Simulation summary

According to r²SCAN, orthorhombic NiSi (Pnma) (MnP structure with b < a < c, strained uniaxially along the (010) normal, no lateral cell relaxation) (remark: not checked against measurements; not well converged with the k-mesh, so an early peak may not be real; in r2SCAN an instability sets in before the peak) has a uniaxial-strain ideal strength σ_ideal at the first Cauchy stress maximum of 37.0 GPa, a critical engineering strain ε_c at peak tensile stress of 33.8 % and a ratio of theoretical strength to longitudinal modulus of 0.153.